Computed values

PBEsol on HSE06 geometries predicts that Cr on the Al site (Cr_Al) in aluminium nitride (charge +2, spin 1/2, about Cs symmetry, nucleus: N with 1 Cr at 1.79 Å and 3 Al at 1.97 to 2.03 Å, 1.79 Å from the atom with the most spin) has an isotropic hyperfine parameter A_iso of ¹⁴N of -3.38 MHz, a dipolar hyperfine coupling T of ¹⁴N (A∥ = A_iso + 2T) of 1.72 MHz, a ¹⁴N NQCC of -0.64 MHz and a Voronoi spin population of the atom of -0.007 electrons.
DD-PBE0 on HSE06 geometries gives a pair made of Si on the B site and a vacant N site (Si_B–Vac_N) in h-boron nitride in P63/mmc, hexagonal (at the measured lattice, charge -1, spin 1/2, about C2 symmetry, nucleus: N with 2 B at 1.42 to 1.43 Å and 1 Si at 1.86 Å, 1.86 Å from the atom with the most spin, mean of 2 alike) an isotropic hyperfine parameter A_iso of ¹⁴N of 7.34 MHz, a dipolar hyperfine coupling T of ¹⁴N (A∥ = A_iso + 2T) of 1.03 MHz, a ¹⁴N NQCC of -0.54 MHz and a Voronoi spin population of the atom of 0.023 electrons.